Relaxed structures from a DFT study of SiHCl3 adsorbed on Si-terminated TaSi2(10-12) precovered with 6.5 I per nm²

They can include metastable forms and reference structures, such as a clean host or a free molecule. Learned potentials proposed many of the starting structures, and made any amorphous part.

A slab (Cl3HI10Si61Ta27), relaxed in rev-vdW-DF2 with the first 45 atoms held:
102
Lattice="14.3049 0 0 -4.6427 10.6756 0 0 0 27.5" pbc="T T F"
Si 10.787 1.638 6
Si 6.519 2.264 6.038
Si -0.298 5.197 6
Si 9.74 5.822 6.038
Si 2.923 8.755 6
Si -1.344 9.381 6.038
Si 13.721 0.529 6.488
Si 2.636 4.087 6.488
Si 5.857 7.646 6.488
Ta 8.317 0.564 6.88
Si 4.068 1.101 6.86
Ta 11.538 4.123 6.88
Si 7.289 4.66 6.86
Ta 0.454 7.681 6.88
Si 10.509 8.218 6.86
Ta 0.257 3.004 7.31
Ta 3.478 6.563 7.31
Ta 6.698 10.121 7.31
Ta 1.67 0.107 7.74
Ta 4.891 3.665 7.74
Ta 8.112 7.224 7.74
Si 9.069 3.049 7.759
Si -2.015 6.607 7.759
Si 1.205 10.166 7.759
Si 12.182 1.921 8.132
Si 1.098 5.48 8.132
Si 4.319 9.038 8.132
Si 6.761 2.045 8.581
Si 2.493 2.671 8.62
Si 9.981 5.604 8.581
Si 5.714 6.229 8.62
Si -1.103 9.162 8.581
Si 8.935 9.788 8.62
Si 9.695 0.936 9.069
Si -1.389 4.494 9.069
Si 1.831 8.053 9.069
Si 0.042 1.508 9.442
Si 3.263 5.067 9.442
Si 6.483 8.625 9.442
Ta 4.291 0.971 9.461
Ta 7.512 4.53 9.461
Ta 10.733 8.088 9.461
Ta 10.536 3.411 9.891
Ta -0.548 6.97 9.891
Ta 2.672 10.528 9.891
Ta 11.955 0.528 10.276
Si 5.057 3.468 10.298
Ta 0.858 4.087 10.276
Si 8.263 6.998 10.323
Ta 4.096 7.644 10.297
Si -2.811 10.555 10.318
Si 8.196 2.318 10.684
Si 11.396 5.877 10.692
Si 0.319 9.423 10.684
Si 12.765 3.093 11.142
Si 1.706 6.613 11.144
Si 4.92 10.199 11.138
Si 2.571 2.4 11.171
Si 9.087 9.547 11.224
Si 5.892 6.039 11.293
Si 5.742 1.283 11.681
Si 8.899 4.903 11.72
Si -2.197 8.437 11.76
Ta 0.219 1.411 11.979
Ta 6.704 8.533 11.997
Ta 3.486 4.957 12.086
Si 10.394 1.886 12.206
Si -0.662 5.429 12.19
Si 2.543 9.003 12.166
Ta 3.316 0.197 12.439
Ta 6.527 3.781 12.37
Ta 9.735 7.349 12.407
Ta 7.956 0.838 12.811
Ta 11.151 4.391 12.815
Ta 0.089 7.943 12.812
Si 12.219 0.398 12.894
Si 4.148 2.585 12.919
Si 1.124 3.921 12.93
Si 4.378 7.603 12.943
Si -3.703 9.914 13.092
Si 7.404 6.298 13.295
Si 8.779 3.178 13.527
Si -2.25 6.674 13.51
Si 0.975 10.251 13.523
Si -1.13 2.959 13.731
Si 5.362 10.157 13.748
Si 2.194 6.697 13.764
I 4.881 4.197 14.725
I 9.611 8.688 15.068
I 2.831 0.833 15.232
I 6.855 0.532 15.53
I 10.101 4.027 15.529
I -0.947 7.542 15.527
I 7.04 6.466 15.892
I -0.65 2.58 16.203
I 5.9 10.2 16.233
I 2.687 6.697 16.294
H 2.445 3.466 17.191
Cl 5.069 3.266 18.411
Si 3.019 3.179 18.517
Cl 2.463 1.303 19.121
Cl 2.36 4.553 19.878

A slab (Cl3HI10Si61Ta27), relaxed in rev-vdW-DF2 with the first 45 atoms held:
102
Lattice="14.3049 0 0 -4.6427 10.6756 0 0 0 27.5" pbc="T T F"
Si 10.787 1.638 6
Si 6.519 2.264 6.038
Si -0.298 5.197 6
Si 9.74 5.822 6.038
Si 2.923 8.755 6
Si -1.344 9.381 6.038
Si 13.721 0.529 6.488
Si 2.636 4.087 6.488
Si 5.857 7.646 6.488
Ta 8.317 0.564 6.88
Si 4.068 1.101 6.86
Ta 11.538 4.123 6.88
Si 7.289 4.66 6.86
Ta 0.454 7.681 6.88
Si 10.509 8.218 6.86
Ta 0.257 3.004 7.31
Ta 3.478 6.563 7.31
Ta 6.698 10.121 7.31
Ta 1.67 0.107 7.74
Ta 4.891 3.665 7.74
Ta 8.112 7.224 7.74
Si 9.069 3.049 7.759
Si -2.015 6.607 7.759
Si 1.205 10.166 7.759
Si 12.182 1.921 8.132
Si 1.098 5.48 8.132
Si 4.319 9.038 8.132
Si 6.761 2.045 8.581
Si 2.493 2.671 8.62
Si 9.981 5.604 8.581
Si 5.714 6.229 8.62
Si -1.103 9.162 8.581
Si 8.935 9.788 8.62
Si 9.695 0.936 9.069
Si -1.389 4.494 9.069
Si 1.831 8.053 9.069
Si 0.042 1.508 9.442
Si 3.263 5.067 9.442
Si 6.483 8.625 9.442
Ta 4.291 0.971 9.461
Ta 7.512 4.53 9.461
Ta 10.733 8.088 9.461
Ta 10.536 3.411 9.891
Ta -0.548 6.97 9.891
Ta 2.672 10.528 9.891
Ta 11.955 0.527 10.276
Si 5.058 3.468 10.299
Ta 0.858 4.087 10.275
Si 8.263 6.999 10.323
Ta 4.096 7.643 10.298
Si -2.812 10.556 10.318
Si 8.196 2.318 10.685
Si 11.396 5.877 10.691
Si 0.318 9.423 10.683
Si 12.765 3.093 11.141
Si 1.708 6.613 11.144
Si 4.918 10.199 11.139
Si 2.572 2.4 11.17
Si 9.087 9.547 11.225
Si 5.892 6.04 11.295
Si 5.742 1.284 11.682
Si 8.9 4.902 11.719
Si -2.197 8.438 11.758
Ta 0.22 1.412 11.98
Ta 6.704 8.534 11.997
Ta 3.487 4.956 12.084
Si 10.395 1.886 12.208
Si -0.662 5.426 12.19
Si 2.541 9.003 12.161
Ta 3.314 0.198 12.44
Ta 6.529 3.78 12.374
Ta 9.734 7.35 12.407
Ta 7.956 0.836 12.813
Ta 11.152 4.392 12.812
Ta 0.087 7.941 12.808
Si 12.222 0.4 12.895
Si 4.148 2.587 12.923
Si 1.127 3.921 12.926
Si 4.371 7.606 12.949
Si -3.701 9.915 13.094
Si 7.403 6.3 13.291
Si 8.78 3.179 13.531
Si -2.25 6.677 13.505
Si 0.971 10.245 13.515
Si -1.124 2.968 13.733
Si 5.369 10.165 13.749
Si 2.182 6.677 13.769
I 4.889 4.191 14.73
I 9.613 8.69 15.069
I 2.839 0.871 15.234
I 6.873 0.459 15.532
I 10.11 4.059 15.526
I -0.957 7.554 15.521
I 7.005 6.517 15.882
I -0.622 2.634 16.2
I 5.914 10.256 16.237
I 2.63 6.577 16.299
H 7.4 3.311 17.043
Si 6.987 3.322 18.459
Cl 4.975 3.681 18.568
Cl 7.403 1.5 19.293
Cl 8.01 4.779 19.462

A slab (Cl3HI10Si61Ta27), relaxed in rev-vdW-DF2 with the first 45 atoms held:
102
Lattice="14.3049 0 0 -4.6427 10.6756 0 0 0 27.5" pbc="T T F"
Si 10.787 1.638 6
Si 6.519 2.264 6.038
Si -0.298 5.197 6
Si 9.74 5.822 6.038
Si 2.923 8.755 6
Si -1.344 9.381 6.038
Si 13.721 0.529 6.488
Si 2.636 4.087 6.488
Si 5.857 7.646 6.488
Ta 8.317 0.564 6.88
Si 4.068 1.101 6.86
Ta 11.538 4.123 6.88
Si 7.289 4.66 6.86
Ta 0.454 7.681 6.88
Si 10.509 8.218 6.86
Ta 0.257 3.004 7.31
Ta 3.478 6.563 7.31
Ta 6.698 10.121 7.31
Ta 1.67 0.107 7.74
Ta 4.891 3.665 7.74
Ta 8.112 7.224 7.74
Si 9.069 3.049 7.759
Si -2.015 6.607 7.759
Si 1.205 10.166 7.759
Si 12.182 1.921 8.132
Si 1.098 5.48 8.132
Si 4.319 9.038 8.132
Si 6.761 2.045 8.581
Si 2.493 2.671 8.62
Si 9.981 5.604 8.581
Si 5.714 6.229 8.62
Si -1.103 9.162 8.581
Si 8.935 9.788 8.62
Si 9.695 0.936 9.069
Si -1.389 4.494 9.069
Si 1.831 8.053 9.069
Si 0.042 1.508 9.442
Si 3.263 5.067 9.442
Si 6.483 8.625 9.442
Ta 4.291 0.971 9.461
Ta 7.512 4.53 9.461
Ta 10.733 8.088 9.461
Ta 10.536 3.411 9.891
Ta -0.548 6.97 9.891
Ta 2.672 10.528 9.891
Ta 11.954 0.528 10.276
Si 5.057 3.467 10.298
Ta 0.858 4.088 10.276
Si 8.263 6.999 10.322
Ta 4.096 7.644 10.299
Si -2.812 10.556 10.317
Si 8.196 2.317 10.684
Si 11.397 5.877 10.691
Si 0.319 9.422 10.684
Si 12.765 3.093 11.142
Si 1.707 6.614 11.145
Si 4.919 10.199 11.139
Si 2.571 2.399 11.169
Si 9.086 9.547 11.224
Si 5.891 6.04 11.293
Si 5.742 1.283 11.681
Si 8.901 4.902 11.718
Si -2.196 8.437 11.758
Ta 0.219 1.412 11.98
Ta 6.703 8.534 11.998
Ta 3.487 4.956 12.084
Si 10.394 1.887 12.207
Si -0.661 5.428 12.191
Si 2.541 9.004 12.165
Ta 3.315 0.198 12.439
Ta 6.529 3.781 12.37
Ta 9.735 7.349 12.406
Ta 7.955 0.839 12.812
Ta 11.152 4.392 12.814
Ta 0.088 7.943 12.811
Si 12.22 0.4 12.896
Si 4.148 2.586 12.92
Si 1.127 3.921 12.927
Si 4.371 7.603 12.949
Si -3.702 9.914 13.091
Si 7.404 6.298 13.288
Si 8.779 3.18 13.529
Si -2.251 6.676 13.507
Si 0.972 10.25 13.523
Si -1.125 2.968 13.735
Si 5.363 10.161 13.749
Si 2.182 6.676 13.768
I 4.896 4.183 14.73
I 9.609 8.69 15.066
I 2.816 0.864 15.225
I 6.851 0.522 15.53
I 10.099 4.046 15.526
I -0.958 7.556 15.524
I 7.022 6.498 15.885
I -0.625 2.639 16.205
I 5.905 10.235 16.238
I 2.632 6.574 16.303
Cl 4.194 2.891 18.325
Cl 7.516 3.138 18.441
H 5.665 5.352 18.726
Si 5.758 3.935 19.132
Cl 5.703 3.788 21.167

A slab (Cl3HI10Si61Ta27), relaxed in rev-vdW-DF2 with the first 45 atoms held:
102
Lattice="14.3049 0 0 -4.6427 10.6756 0 0 0 27.5" pbc="T T F"
Si 10.787 1.638 6
Si 6.519 2.264 6.038
Si -0.298 5.197 6
Si 9.74 5.822 6.038
Si 2.923 8.755 6
Si -1.344 9.381 6.038
Si 13.721 0.529 6.488
Si 2.636 4.087 6.488
Si 5.857 7.646 6.488
Ta 8.317 0.564 6.88
Si 4.068 1.101 6.86
Ta 11.538 4.123 6.88
Si 7.289 4.66 6.86
Ta 0.454 7.681 6.88
Si 10.509 8.218 6.86
Ta 0.257 3.004 7.31
Ta 3.478 6.563 7.31
Ta 6.698 10.121 7.31
Ta 1.67 0.107 7.74
Ta 4.891 3.665 7.74
Ta 8.112 7.224 7.74
Si 9.069 3.049 7.759
Si -2.015 6.607 7.759
Si 1.205 10.166 7.759
Si 12.182 1.921 8.132
Si 1.098 5.48 8.132
Si 4.319 9.038 8.132
Si 6.761 2.045 8.581
Si 2.493 2.671 8.62
Si 9.981 5.604 8.581
Si 5.714 6.229 8.62
Si -1.103 9.162 8.581
Si 8.935 9.788 8.62
Si 9.695 0.936 9.069
Si -1.389 4.494 9.069
Si 1.831 8.053 9.069
Si 0.042 1.508 9.442
Si 3.263 5.067 9.442
Si 6.483 8.625 9.442
Ta 4.291 0.971 9.461
Ta 7.512 4.53 9.461
Ta 10.733 8.088 9.461
Ta 10.536 3.411 9.891
Ta -0.548 6.97 9.891
Ta 2.672 10.528 9.891
Ta 11.955 0.524 10.274
Si 5.061 3.458 10.31
Ta 0.864 4.088 10.28
Si 8.265 7 10.323
Ta 4.093 7.636 10.282
Si -2.8 10.567 10.324
Si 8.185 2.314 10.692
Si 11.394 5.876 10.694
Si 0.316 9.431 10.69
Si 12.77 3.092 11.142
Si 1.697 6.632 11.137
Si 4.915 10.187 11.138
Si 2.609 2.41 11.192
Si 9.093 9.55 11.231
Si 5.874 6.021 11.317
Si 5.697 1.318 11.739
Si 8.89 4.898 11.74
Si -2.198 8.453 11.768
Ta 0.233 1.419 11.978
Ta 3.472 4.95 11.995
Ta 6.706 8.527 11.991
Si 10.402 1.876 12.2
Si -0.667 5.42 12.185
Si 2.548 8.986 12.162
Ta 6.523 3.77 12.417
Ta 9.735 7.347 12.409
Ta 3.319 0.222 12.464
Ta 7.961 0.808 12.816
Ta 11.157 4.387 12.815
Ta 0.088 7.934 12.804
Si 12.235 0.398 12.889
Si 1.138 3.922 12.922
Si 4.371 7.521 12.93
Si 4.137 2.695 13.071
Si -3.696 9.926 13.11
Si 7.376 6.302 13.311
Si 8.795 3.149 13.53
Si -2.246 6.679 13.504
Si 0.983 10.227 13.524
Si -1.128 2.956 13.74
Si 2.128 6.542 13.733
Si 5.395 10.162 13.738
I 5.387 3.609 15.1
I 9.604 8.678 15.063
I 2.828 0.711 15.27
I 6.99 0.247 15.547
I 10.071 4.08 15.528
I -0.944 7.532 15.525
I 6.912 6.586 15.842
I -0.596 2.641 16.203
I 2.61 6.263 16.219
I 6 10.342 16.217
H 2.729 3.207 17.314
Si 3.066 2.771 18.681
Cl 5.061 2.3 18.782
Cl 1.966 1.116 19.173
Cl 2.666 4.281 20

A slab (Cl3HI10Si61Ta27), relaxed in rev-vdW-DF2 with the first 45 atoms held:
102
Lattice="14.3049 0 0 -4.6427 10.6756 0 0 0 27.5" pbc="T T F"
Si 10.787 1.638 6
Si 6.519 2.264 6.038
Si -0.298 5.197 6
Si 9.74 5.822 6.038
Si 2.923 8.755 6
Si -1.344 9.381 6.038
Si 13.721 0.529 6.488
Si 2.636 4.087 6.488
Si 5.857 7.646 6.488
Ta 8.317 0.564 6.88
Si 4.068 1.101 6.86
Ta 11.538 4.123 6.88
Si 7.289 4.66 6.86
Ta 0.454 7.681 6.88
Si 10.509 8.218 6.86
Ta 0.257 3.004 7.31
Ta 3.478 6.563 7.31
Ta 6.698 10.121 7.31
Ta 1.67 0.107 7.74
Ta 4.891 3.665 7.74
Ta 8.112 7.224 7.74
Si 9.069 3.049 7.759
Si -2.015 6.607 7.759
Si 1.205 10.166 7.759
Si 12.182 1.921 8.132
Si 1.098 5.48 8.132
Si 4.319 9.038 8.132
Si 6.761 2.045 8.581
Si 2.493 2.671 8.62
Si 9.982 5.604 8.581
Si 5.714 6.229 8.62
Si -1.103 9.162 8.581
Si 8.935 9.788 8.62
Si 9.695 0.936 9.069
Si -1.389 4.494 9.069
Si 1.831 8.053 9.069
Si 0.042 1.508 9.442
Si 3.263 5.067 9.442
Si 6.483 8.625 9.442
Ta 4.291 0.971 9.461
Ta 7.512 4.53 9.461
Ta 10.733 8.088 9.461
Ta 10.536 3.411 9.891
Ta -0.548 6.97 9.891
Ta 2.672 10.528 9.891
Ta 11.954 0.524 10.274
Si 5.061 3.458 10.309
Ta 0.864 4.088 10.281
Si 8.265 7 10.323
Ta 4.094 7.636 10.282
Si -2.801 10.567 10.324
Si 8.184 2.315 10.692
Si 11.394 5.875 10.694
Si 0.316 9.43 10.69
Si 12.77 3.092 11.142
Si 1.697 6.631 11.137
Si 4.916 10.187 11.138
Si 2.608 2.41 11.192
Si 9.093 9.55 11.232
Si 5.875 6.021 11.316
Si 5.697 1.317 11.738
Si 8.889 4.898 11.74
Si -2.198 8.452 11.769
Ta 0.232 1.418 11.978
Ta 3.473 4.951 11.996
Ta 6.706 8.527 11.992
Si 10.401 1.877 12.201
Si -0.667 5.421 12.185
Si 2.548 8.986 12.163
Ta 6.522 3.77 12.417
Ta 9.735 7.346 12.409
Ta 3.319 0.22 12.464
Ta 7.961 0.809 12.816
Ta 11.156 4.387 12.816
Ta 0.088 7.933 12.804
Si 12.233 0.398 12.889
Si 1.137 3.923 12.925
Si 4.374 7.522 12.929
Si 4.136 2.692 13.067
Si -3.696 9.927 13.111
Si 7.376 6.301 13.313
Si 8.794 3.15 13.53
Si -2.246 6.678 13.505
Si 0.983 10.228 13.524
Si -1.129 2.954 13.739
Si 2.136 6.555 13.732
Si 5.394 10.162 13.739
I 5.368 3.623 15.097
I 9.605 8.676 15.063
I 2.834 0.702 15.27
I 6.987 0.257 15.548
I 10.072 4.076 15.528
I -0.938 7.523 15.526
I 6.923 6.576 15.848
I -0.606 2.642 16.207
I 2.638 6.335 16.221
I 5.996 10.33 16.218
H 2.591 3.185 17.204
Si 2.917 3.071 18.635
Cl 4.855 3.668 18.949
Cl 2.715 1.119 19.228
Cl 1.658 4.246 19.735

A slab (Cl3HI10Si61Ta27), relaxed in rev-vdW-DF2 with the first 45 atoms held:
102
Lattice="14.3049 0 0 -4.6427 10.6756 0 0 0 27.5" pbc="T T F"
Si 10.787 1.638 6
Si 6.519 2.264 6.038
Si -0.298 5.197 6
Si 9.74 5.822 6.038
Si 2.923 8.755 6
Si -1.344 9.381 6.038
Si 13.721 0.529 6.488
Si 2.636 4.087 6.488
Si 5.857 7.646 6.488
Ta 8.317 0.564 6.88
Si 4.068 1.101 6.86
Ta 11.538 4.123 6.88
Si 7.289 4.66 6.86
Ta 0.454 7.681 6.88
Si 10.509 8.218 6.86
Ta 0.257 3.004 7.31
Ta 3.478 6.563 7.31
Ta 6.698 10.121 7.31
Ta 1.67 0.107 7.74
Ta 4.891 3.665 7.74
Ta 8.112 7.224 7.74
Si 9.069 3.049 7.759
Si -2.015 6.607 7.759
Si 1.205 10.166 7.759
Si 12.182 1.921 8.132
Si 1.098 5.48 8.132
Si 4.319 9.038 8.132
Si 6.761 2.045 8.581
Si 2.493 2.671 8.62
Si 9.981 5.604 8.581
Si 5.714 6.229 8.62
Si -1.103 9.162 8.581
Si 8.935 9.788 8.62
Si 9.695 0.936 9.069
Si -1.389 4.494 9.069
Si 1.831 8.053 9.069
Si 0.042 1.508 9.442
Si 3.263 5.067 9.442
Si 6.483 8.625 9.442
Ta 4.291 0.971 9.461
Ta 7.512 4.53 9.461
Ta 10.733 8.088 9.461
Ta 10.536 3.411 9.891
Ta -0.548 6.97 9.891
Ta 2.672 10.528 9.891
Ta 11.945 0.53 10.274
Si 5.046 3.457 10.347
Si 8.276 6.993 10.323
Ta 4.093 7.639 10.287
Si -2.809 10.591 10.305
Ta 0.865 4.086 10.356
Si 8.215 2.326 10.66
Si 11.392 5.86 10.706
Si 0.328 9.401 10.718
Si 1.742 6.671 11.138
Si 4.921 10.197 11.13
Si 2.793 2.474 11.161
Si 12.75 3.092 11.165
Si 5.916 6.024 11.249
Si 9.078 9.543 11.192
Si 5.672 1.401 11.677
Si -2.188 8.478 11.665
Si 8.953 4.907 11.755
Ta 0.235 1.408 11.957
Ta 3.521 4.958 12.039
Ta 6.708 8.523 11.996
Si -0.738 5.489 12.148
Si 10.346 1.94 12.195
Si 2.615 8.982 12.215
Ta 6.667 3.787 12.322
Ta 3.277 0.186 12.432
Ta 9.764 7.366 12.387
Ta 7.95 0.91 12.781
Si 12.14 0.392 12.889
Ta 11.21 4.46 12.894
Si 4.408 7.451 12.925
Ta 0.036 8.048 12.971
Si 0.923 3.717 13.062
Si -3.771 9.897 13.078
Si 7.428 6.226 13.268
Si 1.038 10.372 13.4
Si 1.584 5.931 13.453
Si 2.821 2.394 13.569
Si -2.21 6.808 13.578
Si 5.223 9.994 13.707
Si 12.947 2.643 13.756
Si 8.941 3.2 13.776
I 4.837 4.016 14.464
I 9.287 8.746 14.982
I -1.462 9.604 15.105
I 6.712 0.666 15.466
I 1.381 7.257 15.614
I 11.717 5.458 15.713
I 7.412 6.026 15.859
I -0.561 2.017 16.114
I 5.463 9.382 16.162
I 9.491 2.659 16.251
Cl 3.27 2.367 17.613
Cl 4.136 5.565 18.035
Si 3.007 4.032 18.782
Cl 1.039 4.574 18.771
H 3.434 3.724 20.16

A slab (I10Si60Ta27), relaxed in rev-vdW-DF2 with the first 45 atoms held:
97
Lattice="14.3049 0 0 -4.6427 10.6756 0 0 0 27.5" pbc="T T F"
Si 10.787 1.638 6
Si 6.519 2.264 6.038
Si -0.298 5.197 6
Si 9.74 5.822 6.038
Si 2.923 8.755 6
Si -1.344 9.381 6.038
Si 13.721 0.529 6.488
Si 2.636 4.087 6.488
Si 5.857 7.646 6.488
Ta 8.317 0.564 6.88
Si 4.068 1.101 6.86
Ta 11.538 4.123 6.88
Si 7.289 4.66 6.86
Ta 0.454 7.681 6.88
Si 10.509 8.218 6.86
Ta 0.257 3.004 7.31
Ta 3.478 6.563 7.31
Ta 6.698 10.121 7.31
Ta 1.67 0.107 7.74
Ta 4.891 3.665 7.74
Ta 8.112 7.224 7.74
Si 9.069 3.049 7.759
Si -2.015 6.607 7.759
Si 1.205 10.166 7.759
Si 12.182 1.921 8.132
Si 1.098 5.48 8.132
Si 4.319 9.038 8.132
Si 6.761 2.045 8.581
Si 2.493 2.671 8.62
Si 9.981 5.604 8.581
Si 5.714 6.229 8.62
Si -1.103 9.162 8.581
Si 8.935 9.788 8.62
Si 9.695 0.936 9.069
Si -1.389 4.494 9.069
Si 1.831 8.053 9.069
Si 0.042 1.508 9.442
Si 3.263 5.067 9.442
Si 6.483 8.625 9.442
Ta 4.291 0.971 9.461
Ta 7.512 4.53 9.461
Ta 10.733 8.088 9.461
Ta 10.536 3.411 9.891
Ta -0.548 6.97 9.891
Ta 2.672 10.528 9.891
Ta 11.954 0.527 10.275
Si 5.057 3.467 10.298
Ta 0.858 4.087 10.275
Si 8.263 6.999 10.322
Ta 4.095 7.644 10.298
Si -2.811 10.556 10.318
Si 8.195 2.318 10.684
Si 11.396 5.877 10.691
Si 0.319 9.423 10.685
Si 12.765 3.092 11.141
Si 1.707 6.614 11.144
Si 4.919 10.199 11.139
Si 2.572 2.399 11.171
Si 9.086 9.547 11.224
Si 5.89 6.04 11.295
Si 5.74 1.284 11.682
Si 8.9 4.903 11.719
Si -2.196 8.438 11.759
Ta 0.219 1.411 11.98
Ta 6.704 8.533 11.997
Ta 3.486 4.956 12.083
Si 10.395 1.885 12.206
Si -0.661 5.428 12.191
Si 2.541 9.003 12.164
Ta 3.315 0.198 12.441
Ta 6.528 3.781 12.371
Ta 9.734 7.35 12.407
Ta 7.955 0.838 12.811
Ta 11.152 4.391 12.813
Ta 0.088 7.942 12.812
Si 12.22 0.398 12.894
Si 4.147 2.589 12.923
Si 1.127 3.921 12.927
Si 4.373 7.603 12.948
Si -3.702 9.915 13.093
Si 7.404 6.3 13.293
Si 8.78 3.178 13.525
Si -2.252 6.675 13.507
Si 0.973 10.249 13.522
Si -1.124 2.966 13.733
Si 5.361 10.155 13.747
Si 2.184 6.678 13.767
I 4.899 4.179 14.738
I 9.61 8.689 15.067
I 2.823 0.852 15.237
I 6.866 0.513 15.532
I 10.1 4.035 15.527
I -0.957 7.549 15.522
I 7.031 6.485 15.89
I -0.625 2.629 16.201
I 5.913 10.222 16.233
I 2.636 6.586 16.298
